Simulation summary

We ran r²SCAN with HSE06 band edges on a W_Nb center in LiNb3O8 (space group Cmcm, #63) (8f site, fractional coordinates 0, 0.13, 0.56) (remark: further charges may be stable; Its formation energy is below zero at every Fermi level, so either the crystal takes up this defect in bulk, or a competing phase that would limit it isn't listed) and found that its emission linewidth at 300 K for hole capture by the 0 charge state is 0.59 eV.
When a F_O center in B-Nb2O5 (8f site, fractional coordinates 0.11, 0.45, 0.97) is calculated with r²SCAN with HSE06 band edges (remark: further charges may be stable), the emission linewidth at 300 K for hole capture by the 0 charge state is 0.54 eV.
We ran r²SCAN+rVV10 with HSE06 band edges on F on S's site in Cu2MgSiTe3S (space group Cm) and found that its emission linewidth at 300 K for hole capture by the 0 charge state is 0.45 eV.
When holmium replacing silver in Ag3 Cu3 P2 S8 (space group P1, No. 1) (site 1a at 0.48 0.3 0.49) is calculated with r²SCAN with HSE06 band edges, the emission linewidth at 300 K for electron capture by the +2 charge state is 0.32 eV.
When N on O's site in Mg3ZnO4 (space group P-43m) is calculated with r²SCAN with HSE06 band edges, the emission linewidth at 300 K for hole capture by the -1 charge state is 0.58 eV.
When Mg vacancy in MgSnO3 (space group R3c) is calculated with r²SCAN with HSE06 band edges, the emission linewidth at 300 K for electron capture by the -1 charge state is 0.65 eV.
We ran r²SCAN with HSE06 band edges on a Ce_Mg center in inverse spinel MgGa2O4 (space group Imma, #74) (remark: further charges may be stable) and found that its emission linewidth at 300 K for hole capture by the +1 charge state is 0.64 eV.
When a Li_Zn center in Y2ZnS4 (space group Pnma, #62) is calculated with r²SCAN with HSE06 band edges (remark: further charges may be stable), the emission linewidth at 300 K for electron capture by the 0 charge state is 0.43 eV.
When a Mg_Al center in Ba6Sc2Al4O15 (space group P2/c, #13) (on the 4g position, fractional coordinates 0.25, 0.25, 0.05) is calculated with r²SCAN with HSE06 band edges (remark: further charges may be stable), the emission linewidth at 300 K for electron capture by the 0 charge state is 0.67 eV.
When a Sb_Te center in V2Te2O9 (space group P2_1/c, #14) (site multiplicity 4, Wyckoff letter e, coordinates 0.46 0.22 0.56) is calculated with r²SCAN with HSE06 band edges, the emission linewidth at 300 K for electron capture by the 0 charge state is 0.58 eV.
When a Mo_Nb center in Nb9O21(PO4) (space group I-4, #82) (on the 8g position, fractional coordinates 0.11, 0.22, -0.01) is calculated with r²SCAN with HSE06 band edges (remark: further charges may be stable; By its imaginary polar vibration the perfect crystal would distort at 0 K, and these numbers are for the undistorted form; Its formation energy is below zero at every Fermi level, so either the crystal takes up this defect in bulk, or a competing phase that would limit it isn't listed), the emission linewidth at 300 K for hole capture by the 0 charge state is 0.65 eV.
When N on Ga's site in CuAu-ordered GaAlN2 (space group P-4m2) is calculated with r²SCAN with HSE06 band edges, the emission linewidth at 300 K for hole capture by the 0 charge state is 0.65 eV.